NiCoFe2 in Fm-3m, at 6 GPa
functional: vdW-DF-cx
computed electronic band gap: 0.00 eV

V2YLaO6 in P-3m1, no spin
functional: DFT-HSE06
computed electronic band gap: 0.00 eV